Y6MoO12 in R-3, #148, substitutional Hf on the Y site (Hf(Y)), 1 in 12 | PBEsol (remark: doubtful: two programs disagree under PBEsol) | largest single-site spin moment (m_max) 0.531 Bohr magnetons